Formula & Case & Functional & Remark & Result \\
\hline
Si3Ge (P-4m2) with a substitutional B concentration of 7.5×10²⁰/cm³ (2.08% of Si lattice sites) & ordered alloy, periodic array of neutral dopants, site beside 4 Si, at the undoped r2SCAN lattice, site symmetry -42m & DFT-r2SCAN & not checked against measurements; another form is close in energy, and other methods may prefer it & mean nearest-neighbor distance of B 2.093 Å; displacement of B from the lattice site 0.00 Å; mean nearest-neighbor distance of the replaced atom in the undoped host 2.362 Å; mean linear lattice strain if the cell were freed -0.461 %; lattice strain along c if the cell were freed -0.406 %; lattice strain perpendicular to c if the cell were freed -0.488 % \\
4H-SiC (space group P6₃mc) in which B replaces 6.25% of the Si atoms (3.0×10²¹ cm⁻³) & periodic array of neutral dopants, site beside 4 C (hexagonal), at the undoped r2SCAN lattice, site symmetry 3m & DFT-r2SCAN & not checked against measurements; another form is close in energy, and other methods may prefer it & mean nearest-neighbor distance of B 1.784 Å; shortest nearest-neighbor distance of B 1.735 Å; longest nearest-neighbor distance of B 1.800 Å; displacement of B from the lattice site 0.03 Å; mean nearest-neighbor distance of the replaced atom in the undoped host 1.888 Å; mean linear lattice strain if the cell were freed -0.617 % \\